Ba(NO<sub>3</sub>)Cl (1 0 0) (Pnma, No. 62), Ba termination above O, from the bulk band edges; hybrid DFT (HSE06); conduction band minimum below the vacuum level 3.5 eV
Zr<sub>2</sub>N<sub>2</sub>S (0001) (P6<sub>3</sub>/mmc, No. 194), half a plane of S termination above Zr, from the bulk band edges; DFT (r2SCAN); conduction band minimum below the vacuum level 5.4 eV
calcium manganese oxide (Ca<sub>4</sub>Mn<sub>2</sub>O<sub>7</sub>) (Cmce, No. 64), (1 0 0) face, 2 O termination above 2 Ca, from the bulk band edges; hybrid DFT (HSE06); conduction band minimum below the vacuum level 0.3 eV
wurtz-stannite Ag<sub>2</sub>CdGeS<sub>4</sub> (1 1 0), Cd termination above S, from the bulk band edges; DFT (r2SCAN); conduction band minimum below the vacuum level 4.5 eV
indium gallium nitride (InGa<sub>3</sub>N<sub>4</sub>) (Cm, No. 8), (1 1 -1) face, Ga<sub>2</sub>N<sub>2</sub> termination above InGaN<sub>2</sub>, from the bulk band edges; hybrid DFT (HSE06); conduction band minimum below the vacuum level 4.2 eV
strontium bismuth niobium oxide (SrBi<sub>2</sub>Nb<sub>2</sub>O<sub>9</sub>) (Cmc2<sub>1</sub>, No. 36), (1 1 0) face, O termination above Bi, O and NbO, from the bulk band edges; hybrid DFT (HSE06); conduction band minimum below the vacuum level 3.7 eV
sodium niobium sulfide (NaNbS<sub>2</sub>) (P6<sub>3</sub>/mmc, No. 194), (10-14) face, S termination above S, from the bulk band edges; hybrid DFT (HSE06); conduction band minimum below the vacuum level 2.4 eV
In<sub>4</sub>AsP<sub>3</sub> (1 0 0) (P-43m, No. 215), half a plane of P termination above 2 In, from the bulk band edges; hybrid DFT (HSE06); conduction band minimum below the vacuum level 4.4 eV